crystal	space group	case	functional	remark	result
cubic Ru2TaSn	#225	-	MACE-MPA-0 (machine-learned potential)	doubtful: the cell is unstable against strain in DFT	elastic constant C11 163.0 GPa; elastic constant C12 212.5 GPa; elastic constant C44 116.5 GPa
monoclinic Hf2Ti5N7	#12	C2/m order with 43% unlike pairs	DFT-PBEsol	-	formation enthalpy -1.9 eV per atom
calcite-type GaBO3	-	-	PBE0@PBE	-	calculated direct gap Eg,dir 6.333 eV
trigonal HgMn2SeTe2	#156	-	SevenNet-l3i5 (machine-learned potential)	not the ground state	mean atomic volume 31 Å^3/atom
orthorhombic VMoCo2Si2	#31	-1.5% biaxial strain in the (001) plane	DFT-PBEsol	-	a 3.475 Å; unit-cell edge length b 5.885 Å; lattice parameter c 6.905 Å; mass per unit volume 7.546 g/cm^3; avg. NN distance rNN 2.310 Å; shortest V–neighbor distance in the first coordination shell 2.488 Å
trigonal Cd2Zn6S7Se	#156	-1.6% biaxial strain in the (0001) plane	PET-OMAD-S (machine-learned potential)	-	mean atomic volume 20 Å^3/atom
Mo6O	P-31m	on the lattice of Ti6O	WC	-	DOS within ~0.2 eV of EF 0.930 states/eV per atom
Hf2Zr2Se3S5	-	sheet, +1.5% biaxial strain in its plane	DFT-PBE	-	CBM effective mass 0.46 mₑ
rhombohedral Al2InGaS6	#146	-	DFT-PBE	-	hole effective mass (harmonic mean over directions) 0.663 mₑ
gamma-Zn3P2O8	#14	+2% uniaxial strain along [010], other dimensions held	HSE06@PBE	-	calculated band gap 5.6 eV
tetragonal PtAl	#123	-	PW91	-	DOS within ~0.4 eV of EF 0.342 states/eV per atom
BaSr2Ti3O9	Cmmm	-1% biaxial strain in the (001) plane	DFT-PBEsol	-	a 5.503 Å; unit-cell edge length b 16.48 Å; lattice parameter c 3.951 Å; mass per unit volume 5.561 g/cm^3; avg. NN distance rNN 2.101 Å; shortest Ba–neighbor distance in the first coordination shell 2.751 Å